DFT results

With rev-vdW-DF2, we obtain for the band of the rock of NH2 bonded to Si (mixed with the motion of the slab's own bonds; the higher in wavenumber of 2 such; one mode per cell) on Si2N2O (amorphous surface, NH2: 1.7 nm⁻², OH: 3.4 nm⁻², NH: 3.4 nm⁻²) (simulation cell of 1.2 nm²) (remark: such values missed their lab check in r2SCAN+rVV10; one small patch, and a learned potential made the glass) a ν̃_harm of 875 cm^-1.
Calculations on vacant O site near the boundary between Al2O3 and Al0.25Ga0.75N(0001) (3.6 Å into amorphous Al2O3 from interface 1 (Ga face, (0001), of Al0.25Ga0.75N), site bonded to 3 Al) with TASK (remark: one site in one model; shallow levels aren't counted; includes a wider rearrangement of the stack; a lower structure may be missing) yield a stable charge state q at E_F = E_V (Al0.25Ga0.75N) of 2 e and a stable defect charge state at E_F = E_C of Al0.25Ga0.75N of 0.00 e.
With r²SCAN+rVV10, we obtain for a C atom (bonded to O and Co, and to O of the surface) of intact adsorbed CoCp(CO)2 on surface-hydroxylated m-HfO2(-111) (2.3 OH_t and 2.3 OH_br per nm²) (coverage = 0.76/nm2) (remark: a bond of the surface opens) a length of the C–O bond of 1.27 Å, a length of the C–Co bond of 1.84 Å, an adsorbate–surface C–O bond length of 1.34 Å and a vertical distance above the highest heavy atom of the adsorbate-free surface of 0.2 Å.
With rev-vdW-DF2, we obtain for an atom of nitrogen bound to the Si termination of TiSi(210) (axes chosen so that b < c < a) (remark: this method missed its lab check) a formation energy ΔE_f with respect to gaseous NH3 and H2 of -0.37 eV.
Calculations on a ferroelectric o-phase (Pca21) Hf0.5Zr0.5O2 (001) layer between two grounded Mo (110) contacts (8 cation planes thick, ordered alloy, bcc Mo strained to fit the film, abrupt single-domain model, polarization counted from cubic fluorite, with Ti in place of all the outermost cations at its top interface, polarized toward the top interface) with PBEsol on r²SCAN+rVV10 geometries (remark: not checked against measurements) yield an out-of-plane electric field E_film (negative if opposed to the polarization P) of 1.1 MV/cm.
With ωB97M-V//ωB97X-D3(BJ), we obtain for the gas-phase dissociative ionization e⁻ + ZnCl2(NHMe2) → ZnCl(NHMe2)⁺ + Cl + 2 e⁻ (remark: not checked against measurements) a thermodynamic threshold energy at 0 K of 10.51 eV.
Calculations on a substitutional palladium impurity at the cobalt site in CoSi2 (Fm-3m) with r²SCAN + defect scattering theory (remark: not checked against measurements) yield a Δρ_0/c in the dilute limit of 4.22 μΩ cm per at.%.
Calculations on a loss peak (mostly the O-H stretch of OH bonded to two Al; the lower in wavenumber of 2 such) in the infrared difference spectrum (after less before, reacting groups only, field normal to the surface, 20 cm-1 line width) of the step O-H* + Hf(OMe)4 → O-Hf(OMe)3* + MeOH on hydroxylated (0001) surface of α-Al2O3 at a bridging OH coverage of 15.3 nm⁻² (simulation cell of 1.4 nm²) with r²SCAN+rVV10 (remark: not checked against measurements; the product may have lower forms) yield an I_IR lost per cell (one line of equal height) of 16 km/mol.